Computed values

bismuth niobium oxide BiNbO$_{4}$ [Cmc2$_{1}$], (010) surface plane, outermost layer O, subsurface Bi, from the bulk band edges
functional: r2SCAN
electron affinity: 3.99 eV

orthorhombic Y$_{2}$Mo$_{3}$O$_{12}$ (100) surface [Pbcn], outermost layer O, subsurface O and MoO, from the bulk band edges
functional: r2SCAN
electron affinity: 3.99 eV

potassium praseodymium sulfide KPrS$_{2}$ [R$\bar{3}$m], (10$\bar{1}$4) surface plane, outermost layer S, subsurface KPr, from the bulk band edges
functional: r2SCAN+rVV10
remark: 4f levels left out
electron affinity: 2.61 eV

CuAlTeSe (101) surface [I2$_{1}$2$_{1}$2$_{1}$], outermost layer Se, subsurface Al, from the bulk band edges
functional: r2SCAN
electron affinity: 4.17 eV

silver platinum fluoride AgPtF$_{6}$ [P$\bar{1}$], (10$\bar{1}$) surface plane, outermost layer half a layer of F, subsurface F, from the bulk band edges
functional: HSE06
electron affinity: 7.59 eV

infinite-layer CaCuO$_{2}$ (100) surface, outermost layer CaO, subsurface CuO, from the bulk band edges
functional: r2SCAN
electron affinity: 3.15 eV

lanthanum lutetium oxide LaLuO$_{3}$ [Pnma], (010) surface plane, outermost layer half a layer of LaO, subsurface O, from the bulk band edges
functional: HSE06
electron affinity: -1.55 eV

SrCaO2 [R-3m], (10-14) surface, ending in SrCaO2 over SrCaO2, from the bulk band edges
functional: r2SCAN
electron affinity: 0.19 eV

(10-1)-oriented C13H13AgN4O3S surface [P-1], terminated by 2 H, with C2H and C3H beneath, from the bulk band edges
functional: HSE06
electron affinity: 2.86 eV

barium nickel tungsten oxide Ba$_{2}$NiWO$_{6}$ [Fm$\bar{3}$m], (100) surface plane, outermost layer NiWO$_{4}$, subsurface O, from the bulk band edges
functional: r2SCAN+U
electron affinity: 3.29 eV

Cd$_{2}$OSe (101) surface [I$\bar{4}$2d], outermost layer half a layer of Cd, subsurface Se, from the bulk band edges
functional: r2SCAN
electron affinity: 5.55 eV

sinhalite (MgAlBO$_{4}$), (121) surface plane, outermost layer half a layer of O, subsurface 3 O, from the bulk band edges
functional: HSE06
electron affinity: 0.80 eV

magnesium indium aluminum fluoride MgInAlF$_{6}$ [P312], (11$\bar{2}$0) surface plane, outermost layer F, subsurface F and F, from the bulk band edges
functional: HSE06
electron affinity: 2.08 eV

strontium manganese arsenide SrMn$_{2}$As$_{2}$ [I4/mmm], (001) surface plane, outermost layer half a layer of Sr, subsurface As, from the bulk band edges
functional: r2SCAN
remark: The ionisation energy lies outside the usual range, so it may be wrong
electron affinity: 1.20 eV

Zn(N3)2 [C2], (20-1) surface, ending in half a plane of N over N, from the bulk band edges
functional: HSE06
electron affinity: 2.46 eV

PdU2S4 [Fdd2], (011) surface, outermost layer S, subsurface S and U, from the bulk band edges
functional: r2SCAN
electron affinity: 4.85 eV

barium arsenide Ba$_{3}$As$_{4}$ [Fdd2], (010) surface plane, outermost layer BaAs, subsurface BaAs$_{2}$, from the bulk band edges
functional: r2SCAN+rVV10
electron affinity: 2.63 eV

HgCd$_{2}$SeS$_{2}$ (310) surface [Cmc2$_{1}$], outermost layer HgCd$_{2}$SeS$_{2}$, subsurface HgCd$_{2}$SeS$_{2}$, from the bulk band edges
functional: HSE06
electron affinity: 5.00 eV

BaNb2O6 [Pbam], (120) surface, ending in half a plane of BaO2 over O, from the bulk band edges
functional: HSE06
electron affinity: 2.63 eV

cobalt zirconium sulfide CoZr$_{2}$S$_{4}$ [Cm], (100) surface plane, outermost layer Co, subsurface Co and 4 S, from the bulk band edges
functional: HSE06
electron affinity: 4.12 eV

zinc manganese fluoride ZnMn$_{2}$F$_{6}$ [P4$_{2}$/mnm], (100) surface plane, outermost layer 3 F, subsurface ZnMn$_{2}$, from the bulk band edges
functional: r2SCAN+U
electron affinity: 3.87 eV

copper molybdenum fluoride CuMoF$_{6}$ [P$\bar{1}$], (011) surface plane, outermost layer half a layer of Cu, subsurface F, from the bulk band edges
functional: HSE06
electron affinity: 5.59 eV

Ba3AlAs3 [Cmce], (201) surface, ending in Ba over As, Ba, As, Al, Ba, As and Ba, from the bulk band edges
functional: HSE06
electron affinity: 1.89 eV

C$_{12}$H$_{8}$CoN$_{2}$O$_{6}$ (001) surface [C2/c], outermost layer C, subsurface HN, from the bulk band edges
functional: HSE06
electron affinity: 3.82 eV

orthorhombic Ni$_{4}$Nb$_{2}$O$_{9}$ (001) surface [Pbcn], outermost layer half a layer of Ni, subsurface O, from the bulk band edges
functional: r2SCAN+U
electron affinity: 1.93 eV

Sr$_{5}$(AsO$_{4}$)$_{3}$F (0001) surface [P6$_{3}$/m], outermost layer half a layer of Sr, subsurface 3 O, from the bulk band edges
functional: HSE06
electron affinity: 0.90 eV

Co(VO)$_{2}$(PO$_{4}$)$_{2}$ (010) surface [P2$_{1}$/c], outermost layer P, subsurface CoO$_{4}$, from the bulk band edges
functional: r2SCAN+U
electron affinity: 4.63 eV

Ba$_{4}$In$_{2}$Te$_{2}$S$_{5}$ (101) surface [P4/mbm], outermost layer half a layer of S, subsurface S and BaInS, from the bulk band edges
functional: r2SCAN+rVV10
electron affinity: 2.92 eV

manganese tin telluride MnSn$_{4}$Te$_{5}$ [I4], (100) surface plane, outermost layer Sn, subsurface Te, from the bulk band edges
functional: HSE06
electron affinity: 3.91 eV

magnesium manganese telluride Mg$_{2}$MnTe$_{3}$ [Cc], (010) surface plane, outermost layer MgMnTe$_{2}$, subsurface MgMnTe$_{2}$, from the bulk band edges
functional: r2SCAN+rVV10
electron affinity: 3.44 eV

wolframite-type ScNbO$_{4}$ (010) surface, outermost layer 2 O, subsurface Sc, from the bulk band edges
functional: HSE06
electron affinity: 2.93 eV

CsTbP4O12 [P21], (100) surface, ending in O over O and P, from the bulk band edges
functional: HSE06
remark: 4f levels left out
electron affinity: 2.17 eV